Calculations on the etch step (*NH)SiF(CH3)2 + HCl(g) → *NH2 + SiClF(CH3)2(g) (HCl breaking the last Si-N back bond) on α-cristobalite SiO2(101) with 4.9 single silanols per nm² (1.63 nm² cell) with transition-state theory on HSE06-D3(BJ)//r2SCAN+rVV10 with a CCSD(T) cluster correction (remark: r2SCAN+rVV10 missed its lab check on barriers; a higher saddle may lie on the way; the saddle covers only a later part of the step) yield a base-10 logarithm of the reaction rate in s⁻¹ per unoccupied site, starting from the gaseous reactant at 1 Torr and 25 °C of -5.1, a base-10 logarithm of the reaction rate in s⁻¹ per unoccupied site, starting from the gaseous reactant at 1 Torr and 250 °C of -2.1, a base-10 logarithm of the reaction rate in s⁻¹ per unoccupied site, starting from the gaseous reactant at 1 Torr and 600 °C of -0.5, a decadic logarithm of the barrier-crossing rate constant in s⁻¹ from the adsorbed state at 25 °C of -1.1, a decadic logarithm of the barrier-crossing rate constant in s⁻¹ from the adsorbed state at 250 °C of 4.5 and a decadic logarithm of the barrier-crossing rate constant in s⁻¹ from the adsorbed state at 600 °C of 7.5.